First-principles data

Formula	Symmetry	Case	Theory	Remark	Result
LiInOTe	Pmm2	ε_biax = -2.25% in the (001) plane, all other strains zero	DFT (PBE)	doubtful	distance from oxygen to the closest atom in its first coordination shell 2.118 Å; maximum first-shell bond length around oxygen 2.141 Å
Ba₂VRuO₆	P4/mmm	shear strain of +1.2% between the [100] and [001] directions	DFT (r2SCAN)	doubtful	spin polarization around the Fermi energy 2.99 %